## CuTbSi$_{2}$ (Cmcm, #63), (021) surface
r²SCAN results
surface energy σ: 1.27 J m-2

## half-Heusler LiInGe (F-43m), (211) surface
r²SCAN results
surface energy σ: 0.82 J m-2

## CdCa$_{2}$As$_{2}$ (Cm, #8), (20$\bar{1}$) surface
r2SCAN+rVV10 results
surface energy σ: 0.90 J m-2

## scheelite-type ScLiF$_{4}$, (213) surface
r²SCAN results
surface energy σ: 0.59 J m-2

## AlFeHf (Cmcm, #63), (011) surface
r²SCAN results
surface energy σ: 2.31 J m-2

## Ni4TiGeO8 (F-43m), (100) surface
r²SCAN results
surface energy σ: 1.44 J m-2

## AlFeMn (P6$_{3}$/mmc, #194), (11$\bar{2}$3) surface
r²SCAN results
remark: perhaps lowered by a distortion
surface energy σ: 1.94 J m-2

## PdSe$_{4}$S$_{2}$I$_{2}$ (P$\bar{1}$, #2), (010) surface
r2SCAN+rVV10 results
surface energy σ: 0.17 J m-2

## BaSnS3 (Pnma), (110) surface
r²SCAN results
surface energy σ: 0.42 J m-2

## IrTi$_{3}$O (Cmcm, #63), (131) surface
r²SCAN results
surface energy σ: 2.06 J m-2

## V$_{2}$Nb$_{4}$Si$_{5}$ (Ibam, #72), (251) surface
r²SCAN results
surface energy σ: 2.38 J m-2

## CF$_{4}$ (C2/c, #15), (110) surface
r2SCAN+D4 results
surface energy σ: 0.06 J m-2

## SnZnAsP (I2$_{1}$2$_{1}$2$_{1}$, #24), (001) surface
r2SCAN+rVV10 results
surface energy σ: 0.88 J m-2

## Ca6VO8 (Fm-3m), (110) surface
r²SCAN results
surface energy σ: 1.51 J m-2

## RuThSi$_{2}$ (P2$_{1}$/m, #11), (100) surface
r²SCAN results
surface energy σ: 1.62 J m-2

## Cd4ZnSe5 (Cmc21), (530) surface
r2SCAN+rVV10 results
surface energy σ: 0.45 J m-2

## V$_{5}$Ti (C2/m, #12), (010) surface
GGA-PBEsol results
surface energy σ: 2.49 J m-2

## InSb3Se6 (P21/m), (201) surface
r2SCAN+rVV10 results
surface energy σ: 0.27 J m-2

## Tl$_{2}$YBa (P4/mmm, #123), (001) surface
r²SCAN results
surface energy σ: 0.60 J m-2

## CaAs$_{3}$ (P$\bar{1}$, #2), (010) surface
r2SCAN+rVV10 results
surface energy σ: 0.54 J m-2

## K2NaAlO3 (C2/m), (20-1) surface
r²SCAN results
surface energy σ: 0.53 J m-2

## SnInF$_{3}$ (Cm, #8), (001) surface
r2SCAN+rVV10 results
surface energy σ: 0.15 J m-2

## MgZr2Ag (P4mm), (001) surface
r²SCAN results
surface energy σ: 1.09 J m-2

## InNi$_{2}$Sc$_{6}$ (Immm, #71), (110) surface, without spin polarization
r²SCAN results
surface energy σ: 1.37 J m-2

## monoclinic double perovskite MoCaSr$_{2}$O$_{6}$, (010) surface
r²SCAN results
surface energy σ: 1.07 J m-2

## Sr3AsN (Pm-3m), (110) surface
r²SCAN results
remark: may be polar
surface energy σ: 1.31 J m-2

## CrTa2S6 (C2/m), (20-1) surface
r²SCAN results
surface energy σ: 0.04 J m-2

## Al$_{3}$Nd$_{2}$Si (P6/mmm, #191), (20$\bar{2}$1) surface
r²SCAN results
surface energy σ: 1.17 J m-2

## Ni$_{2}$Co$_{3}$Y (P6/mmm, #191), (10$\bar{1}$1) surface
r²SCAN results
surface energy σ: 2.15 J m-2

## 15R-ZnS, (11$\bar{2}$0) surface
r2SCAN+rVV10 results
surface energy σ: 0.65 J m-2

## SrK$_{6}$Br$_{8}$ (Fm$\bar{3}$m, #225), (311) surface
r²SCAN results
surface energy σ: 0.24 J m-2

## AlFeMn$_{7}$Ta$_{3}$ (P3m1, #156), (10$\bar{1}$0) surface
r²SCAN results
surface energy σ: 2.28 J m-2